When Pt on Ga's site in β-Ga2O3 [C2/m] (charge 0, spin 1/2, on the Ga site with 6 O at a mean 2.00 Å, about C1 symmetry, nucleus: Ga with 6 O at 1.89 to 2.11 Å, 3.1 Å from the atom with the most spin) is calculated with HSE06 hybrid DFT (remark: the isotropic part lacks core polarization), the A_iso(⁶⁹Ga) is -22.8 MHz and the dipolar hyperfine coupling T(⁶⁹Ga) (A∥ = A_iso + 2T) is 0.61 MHz.
When a Ga atom (bonded to 4 O; 3.78 Å from the defect) at an O vacancy (charge +2; the missing O was bonded to 1 In and 2 Ga; nearest metals Ga at 2.3 Å, Ga at 2.4 Å, In at 2.6 Å, Zn at 2.8 Å and Ga at 3.1 Å) in amorphous 2:3:1 indium-gallium-zinc oxide is calculated with LAK on r2SCAN geometries (remark: such values missed their lab check; a learned potential made the glass; includes a lasting rearrangement of the glass; the sign means little, as η is near 1), the ⁷¹Ga quadrupole coupling constant (C_Q) is 18.1 MHz.
When substitutional manganese on the arsenic site in α-diarsenic tritelluride (on the 4i site with 6 Te neighbours at a mean 2.88 Å, with the pure elements as reservoirs) is calculated with rev-vdW-DF2 with HSE06 band edges (remark: not checked against measurements), the defect formation energy at mid-gap is -0.47 eV and the lowest-formation-energy charge state at midgap is 1 e.
We ran LAK on r2SCAN geometries on an O atom (bonded to 1 In and 2 Ga; 2.52 Å from the defect) at interstitial H (charge -1; as a hydroxyl; nearest metals Ga at 2.4 Å, Ga at 2.5 Å, Ga at 2.7 Å, Ga at 2.8 Å and In at 3.2 Å) in amorphous ternary oxide containing indium and gallium in a mole ratio of 1 to 2 (remark: such values missed their lab check; a learned potential made the glass; it may ionize in a larger cell; metals trap two of the electrons, and in HSE06 such forms are almost never as stable as charge +1) and found that its oxygen-17 quadrupolar coupling C_Q is 5.18 MHz.
When substitutional arsenic on the nitrogen site neighboring substitutional beryllium on the gallium site in wurtzite gallium mononitride [P63mc] (in its lowest form at each charge) is calculated with DD-r2SCAN (remark: not checked against measurements), the lowest principal value of the defect elastic dipole, q = -1, Fermi energy at the valence-band maximum (expansion positive) is 10.1 eV, the intermediate principal value of the force dipole tensor (elastic dipole, positive for dilation of the crystal) in the -1 charge state, E_F at the valence band top is 12.7 eV and the largest principal value of the elastic dipole tensor in charge state -1 with the Fermi level at the VBM (positive for lattice expansion) is 15.5 eV.
We ran rev-vdW-DF2 with HSE06 band edges on substitutional bismuth on the magnesium site in ordered Mg0.75Cd0.25Te [P-43m] (an ordered alloy, with the pure elements as reservoirs) (remark: not checked against measurements) and found that its defect formation energy at mid-gap is 2.40 eV and its lowest-formation-energy charge state at midgap is 1 e.
When substitutional calcium on the titanium site in dititanium nitride [P42/mnm] (rich limits set by the pure elements or spontaneous vacancies, ignoring other compounds) is calculated with r2SCAN meta-GGA (remark: not checked against measurements), the Ca impurity formation energy in the Ti-rich limit, referenced to bulk Ca is 3.04 eV and the Ca impurity formation energy in the N-rich limit, referenced to bulk Ca is 0.84 eV.
We ran PBE0-D3(BJ)//ωB97X-D3(BJ) on an intermediate of the gas-phase silylation Pt(CH3)2(cod) + SiH2Cl2 → Pt(SiHCl2)(CH3)(cod) + CH4 (singlet, whose only reacting bonds are the old Pt-C and the new Pt-Si; cod: 1,5-cyclooctadiene) (remark: not checked against measurements) and found that its relative enthalpy at 298 K (vs. separated reactants) is -22.2 kJ/mol.
When an isolated Mo atom dissolved in low-density a-SiO2 (charge +1, mean over cells) is calculated with r2SCAN meta-GGA (remark: the glass is a bond-switching model), the Q_Bader(Mo) at the initial minimum of the migration path is 0.88 e, the total magnetic moment in the initial state of migration is 5 Bohr magnetons, the NN distance of Mo (initial state, IS, of the migration path) is 2.27 Å and the strain energy of the glass in the initial state of migration is 0.48 eV.
When the reactant complex of the gas-phase abstraction Ru(cymene)(chd) + CH3 → Ru(cyclo[CH2CHCHCHCHCH])(cymene) + CH4 (doublet; chd: 1,3-cyclohexadiene, cymene: p-cymene) is calculated with PBE0-D3(BJ)//ωB97X-D3(BJ) (remark: not checked against measurements), the relative enthalpy at 298 K (vs. separated reactants) is -5.6 kJ/mol.
We ran transition-state theory on RPBE on a single Rh adatom at an A step (with a square microfacet) of Ni(111) (remark: the same calculation in r2SCAN+rVV10 missed its lab check on barriers; the prefactor is assumed, and may be tenfold off) and found that its push-out rate per path for descending the step at 25 °C is 1e+09 s⁻¹, its push-out rate per path for descending the step at 100 °C is 4.7e+09 s⁻¹, its push-out rate per path for descending the step at 250 °C is 2.6e+10 s⁻¹ and its push-out rate per path for descending the step at 400 °C is 6.8e+10 s⁻¹.
We ran DFT-LDA on substitutional Mn on the Si sublattice at the Σ5 (310)[001] symmetric tilt boundary in fluorite CoSi2 (1.12 solute atoms per nm²) (remark: a lower structure may exist) and found that its μ(Mn solute) is 3.06 Bohr magnetons.
When an O atom (bonded to N, and to 2 Hf of the surface) of intact adsorbed N2O on bare monoclinic HfO2(001) (coverage 0.95 per nm²) is calculated with HSE06 ΔSCF on r2SCAN+rVV10 geometries (remark: its lab check passed, but had no case like this; the surface is metastable, as it has a lower form), the O 1s BE (vs. E_vac of the adsorbate-free surface, one-point calibration to experiment) is 538.12 eV and the ΔE_B(O 1s) relative to the substrate line is 2.07 eV.
When an O atom (bonded to 3 In and 1 Ga; 3.91 Å from the defect) at an O vacancy (charge 0; the missing O was bonded to 2 In and 1 Ga; nearest metals Ga at 1.7 Å, In at 1.9 Å, In at 2.4 Å, In at 3.0 Å and Ga at 3.1 Å) in amorphous ternary oxide containing indium and gallium in a mole ratio of 2 to 1 is calculated with r2SCAN meta-GGA (remark: not checked against measurements; a learned potential made the glass; with the core hole its sign may differ), the O 1s BE shift (initial state only) vs. mean O BE of the defect-free film is 0.07 eV and the change in the atom's initial-state O 1s binding energy on introducing the defect is 0.10 eV.
When substitutional sulfur on the oxygen site neighboring fluorine in an interstitial position in alpha-quartz silicon(IV) oxide [P3221] (charge 0, spin 1/2, about C1 symmetry, nucleus: F with 1 Si at 1.60 Å, part of the defect, 4.23 Å from the atom with the most spin) is calculated with HSE06 hybrid DFT (remark: in a test radical the isotropic part was over 25% off the all-electron value), the ¹⁹F hyperfine A-tensor eigenvalue with the smallest absolute value is 0.01 MHz, the middle-magnitude ¹⁹F HFC tensor principal component is -1.60 MHz, the ¹⁹F hyperfine A-tensor eigenvalue with the largest absolute value is 4.60 MHz and the A_FC^core(¹⁹F) is -0.95 MHz.
When substitutional aluminum on the zirconium site neighboring substitutional yttrium on the zirconium site in monoclinic zirconium(IV) oxide [P21/c] (charge -1, spin 1/2, about C1 symmetry, nucleus: Y with 7 O at 2.16 to 2.57 Å, part of the defect, 2.57 Å from the atom with the most spin) is calculated with HSE06 hybrid DFT (remark: this charge is never the stable one; the isotropic part lacks core polarization), the A_iso(⁸⁹Y) is -7.95 MHz and the A_dip(⁸⁹Y) (A∥ = A_iso + 2A_dip) is -1.84 MHz.
We ran r2SCAN+rVV10 on Ba3Hf2O7 (Ruddlesden-Popper) ((001) film at 0% biaxial strain, space group I4/mmm, the ideal Ruddlesden-Popper cell's axes a ≤ b) (remark: this method missed its lab check; r2SCAN+rVV10 missed a lab check of how strain shifts anatase's soft mode) and found that its proportion of the ionic dielectric response along a arising from the soft phonon is 0.36 and its soft-mode fraction of the ionic dielectric tensor component ε_ion,bb is 0.36.
When the aqueous scission of the silicon–germanium bond in SiH3-GeH3 (a molecular model for SiGe) by HF in the presence of H3O⁺ (3 further explicit waters, etchant at 1 mol/L, its parts already together, direct path with no adduct) is calculated with PBE0-D3(BJ)/SMD//B3LYP-D4 (remark: this method missed its lab check), the Gibbs energy change ΔG for forming the prereaction complex from the separated reactants at 25 °C is 26.8 kJ/mol, the ΔG(TS) vs. isolated reactants at 25 °C (Si–F formation, Si–Ge scission, 3 H transfers) is 121.5 kJ/mol and the ΔG of the product complex vs. separated reactants (25 °C) is -33.2 kJ/mol.
When a surface O atom (bonded to 2 Zn, and to Sn of the adsorbate; 0.2 Å above the adsorbate-free surface's top heavy atom) beside the adsorbed product of the step O-SnMe3* + H2O → O-SnMe2(OH)* + CH4 (earlier: SnMe4 binds at O-H and loses Me as CH4) on hydroxylated wurtzite ZnO(0001), with 5.6 bridging OH per nm² (coverage 0.92 per nm²) is calculated with r2SCAN ΔSCF on r2SCAN+rVV10 geometries (remark: its lab check passed, but had no case like this; the slab has an unscreened polarization field; the product may have lower forms), the relaxation contribution to the O 1s chemical shift with respect to the substrate peak is 0.09 eV.
When Sc,H-codoped monoclinic HfO2 (P21/c) with Sc on 6.25% of cation sites and H on 3.12% of anion sites (stress-free, one quasi-random Hf30Sc2O62H2 cell) is calculated with DFT (PBEsol) (remark: not checked against measurements), the total energy relative to the ferroelectric orthorhombic phase (Pca21) is -64.8 meV per formula unit.
When an ordered monolayer of the alkene C8H3F5 (Si-H* + R-CH=CH2 → Si-CH2CH2R*, R = pentafluorophenyl) on (111)-oriented silicon passivated with one hydrogen atom on each topmost atom (3.91 molecules per nm², 2 per cell) is calculated with rev-vdW-DF2, the average number of molecule–surface bonds is 1 per molecule and the average adsorbate–substrate bond length d(C–Si) is 1.92 Å.
We ran HSE06 ΔSCF on r2SCAN+rVV10 geometries on an I atom (in H2ISi; bonded to Si) of reacted SiH2I2 (split into H2ISi (on As) and I (on Ga)) on clean GaAs(110) surface (coverage 0.74 per nm²) (remark: its lab check passed, but had no case like this; other products may be lower) and found that its I 3d5/2 BE (vs. E_vac of the adsorbate-free surface, one-point calibration to experiment) is 625.44 eV.
When aniline adsorbed on bare α-Al2O3(1-102) (coverage 0.82 per nm², intact) is calculated with ωB97M-V//r2SCAN+rVV10, the E_ads (negative for stable adsorption) is -2.08 eV.
We ran r2SCAN+rVV10 on the band of the C-C stretch of CH3 bonded to C (one mode per cell) at the reacting site before the step Et* + H* → C2H6 (earlier: C2H6 dissociates at a bond to H) on clean Mo(110) surface (1.1 nm² cell) (remark: not checked against measurements) and found that its infrared intensity I_⊥ (per cell, field perpendicular to the surface plane) is 0.1 km/mol.